Simulation summary

formula & case & functional & Bader charge of the reacting Ti atom at the transition state [e] & Bader charge of the reacting C atom at the transition state [e] & Bader charge of the reacting H atom at the transition state [e] \\
\hline
clean TiN(100) & reaction Mo(cht)(CO)3 → C10H7MoO3* + H* (by C-H scission, on the surface's metal atoms; Mo(cht)(CO)3 = tricarbonyl(cycloheptatriene)molybdenum) at a full inhibitor layer of acetic acid (bound by AcOH → C2H3O2* + ½ H2; 5.6 per nm²), less one molecule per cell,, 1.78 nm² periodic slab model & r2SCAN+rVV10 & 1.87 & -0.35 & -0.19 \\